DFT results

Within HSE, V substituting for W (14-fold site) in Ta3W4Cr [P4/mmm] (1 in 16) is found to have a substitution energy of 0.08 eV.
A hafnium-for-nickel substitution (HfNi) in Ni2B [I4/mcm, no. 140] (1 in 16) was studied in r2SCAN+rVV10, where its substitution energy equals -0.01 eV.
A cobalt-for-rhodium substitution (CoRh) (site 2 of 2) in NbRh [Pmma, no. 51] (1 in 12) was studied in PET-OMat-S (machine-learned potential), where its substitution energy equals 0.83 eV.
A bismuth-for-germanium substitution (BiGe) in chalcopyrite-type ZnGeP2 (1 in 16) was studied in vdW-DF-cx (remark: doubtful: it includes the strain energy of another functional's geometry), where its substitution energy equals 1.97 eV.
A bismuth-for-tin substitution (BiSn) in Na3Sn2F6Cl [R-3c, no. 167] (1 in 4) was studied in TM (remark: doubtful: it includes the strain energy of another functional's geometry), where its substitution energy equals 1.54 eV.
A gallium-for-aluminum substitution (GaAl) (site 1 of 3) in Pt2NiAl3 [R3m, no. 160] (1 in 12) was studied in MACE-MPA-0 (machine-learned potential), where its substitution energy equals 0.45 eV.
An indium-for-tin substitution (InSn) in SrSnGe [P3m1, no. 156] (1 in 9) was studied in AM05 (remark: doubtful), where its substitution energy equals -0.09 eV.
Within HSE, Cd substituting for Mg in MgHfZn2 [Fm-3m] (1 in 8) is found to have a substitution energy of 0.37 eV.
A palladium-for-nickel substitution (PdNi) (site 1 of 3) in Fe4PtNi3 [P4/mmm, no. 123] (1 in 12) was studied in r2SCAN+rVV10, where its substitution energy equals 0.11 eV.
Within optPBE-vdW, a zinc-for-silver substitution (ZnAg) in Ti2AgCu3 [P3m1, no. 156] (1 in 9) (remark: doubtful: it includes the strain energy of another functional's geometry) is found to have a substitution energy of -0.51 eV.
A vanadium-for-titanium substitution in Ti4O5 [I4/m, no. 87] (1 in 16) was studied in GGA-PBEsol (remark: doubtful), where its substitution energy equals 1.68 eV.
Within GGA-PBEsol, a titanium-for-aluminum substitution (TiAl) (site 2 of 2) in CaAl2O4 [P21/m, no. 11] (1 in 16) is found to have a substitution energy of 1.45 eV.